Computed values

## Sc9Al3N2 (P-3m1), neutral Sc vacancy (13-fold site), supercell size: 28 atoms, reference: pure elements
PBEsol results
ΔEf: 2.34 eV

## MgCd3STe3 (11-20) surface (R3m), 8.9 Å thick layer
HSE06 results
theoretical direct gap Eg,dir: 2.446 eV

## enargite-type Cu3PSe4, Sn on the Se site (site 2 of 3), substituted fraction x = 1/16
MACE-MPA-0 (machine-learned potential) results
substitution energy E_sub: 0.75 eV

## CsLiI2 (100) surface (P4/nmm), 11.0 Å thick layer
PBEsol+SOC results
E_vac − E_CBM: 1.88 eV

## TiTaNi2AlSi3 (Pmm2)
PBEsol results
remark: doubtful: the cell and its end members may not have kept one structure
ΔE_mix vs. Pmm2 TiTaNi2Al4 and Pmm2 TiTaNi2Si4: -5.269 meV per atom

## Mg2MnSe3 (100) surface (Imm2), 6.3 Å thick layer
r2SCAN results
remark: not the ground state
surface energy σ: 0.55 J/m²

## Cd4S3Te (11-20) surface (R3m), 4.2 Å thick layer
r2SCAN results
surface energy σ: 0.30 J/m²

## Au3GaSn (P21/m), (010) surface, 8.4 Å film
r2SCAN results
density of states within about 0.2 eV of the Fermi energy: 0.343 states/eV per atom